Calculated properties

DFT (r2SCAN) predicts that Ti3Fe2Pd in P4/mmm has an energy of formation of -0.34 eV per atom.
DFT (r2SCAN) gives Cu2GeSe3 in P31m a mean Bader basin volume (Cu) of 14.9 Å³, a mean Bader basin volume (Ge) of 18.2 Å³ and a mean Bader basin volume (Se) of 27.6 Å³.